DFT results

Within scalar-relativistic MP2, the C + Br system (two neutral atoms in free space) (lowest electronic state found, classical scattering, repulsive part of the potential, vs. center-of-mass energy) (remark: not checked against measurements) is found to have a diffusion cross-section Q⁽¹⁾ at E = 100 eV of 2.46 Å², a diffusion cross-section Q⁽¹⁾ at E = 300 eV of 1.37 Å², a diffusion cross-section Q⁽¹⁾ at E = 1000 eV of 0.612 Å² and a diffusion cross-section Q⁽¹⁾ at E = 3000 eV of 0.259 Å².
an isolated pair of neutral Zn and W atoms (lowest electronic state found, classical scattering by the repulsive part of the potential, by centre-of-mass energy) was studied in scalar-relativistic CCSD(T) (remark: not checked against measurements; less sure, as one determinant describes the pair poorly), where its diffusion cross-section Q⁽¹⁾ at E = 100 eV equals 4.38 Å² and its diffusion cross-section Q⁽¹⁾ at E = 300 eV equals 2.79 Å².